Calculated properties

- tetragonal SnGeTe2 in P4/mmm: HSE06 with spin-orbit coupling HSE06 band gap including spin–orbit coupling 0.00 eV, E_inv (HSE06, negative for inverted bands) -0.60 eV, HSE06 topological band gap 0.00 eV
- rhombohedral Rb4CdP2 in R-3m, temperature: 300: r2SCAN+rVV10 r2SCAN Boltzmann-transport lattice thermal conductivity κl along the best-conducting direction at room temperature 1.18 W m⁻¹ K⁻¹, lowest directional κL at room temperature (r2SCAN, phonon BTE) 0.97 W m⁻¹ K⁻¹, anisotropy factor κ_lat(max)/κ_lat(min) at room temperature from the BTE with the r2SCAN meta-GGA 1.22, isotopically pure average lattice thermal conductivity at room temperature (r2SCAN, BTE) 1.12 W m⁻¹ K⁻¹, mean relative phonon linewidth at room temperature (BTE, r2SCAN) 3.7 %, coherence fraction κC/(κP + κC) at room temperature from r2SCAN BTE calculations 9 %
- tetragonal BaPtSe2 in P4/mbm, temperature: 300: Boltzmann equation in r2SCAN mean κ_lat at room temperature obtained by solving the phonon Boltzmann equation with r2SCAN force constants 3.30 W m⁻¹ K⁻¹
- hexagonal LuMnC2 in P6_3/mmc, NM calculation: DFT (r2SCAN) ΔHf -0.18 eV/atom
- Ca2Al3Si in R-3m, wavelength: 633, thickness: 10: DFT-PBEsol b* value 2, chroma 2, flat-surface absorptance averaged over the solar spectrum 37 %, T_vis (daylight, 10 nm thick film) 18 %, width of the hyperbolic energy window 0.00 eV, reflectivity difference ΔR between polarisations at λ = 633 nm 4 points
- tetragonal TlVOF4 in P4: DFT (r2SCAN) mass density 4.97 g cm⁻³, E_hull (compound itself excluded from the hull) 18 meV per atom, cohesive energy 4.57 eV/atom
- cubic LiPtSb in F-43m: DFT (r2SCAN) room-temperature resistivity 12.4 μΩ-cm
- orthorhombic AgCuSb2S4 in Pmn2_1: DFT (r2SCAN) electronic dielectric constant 11.10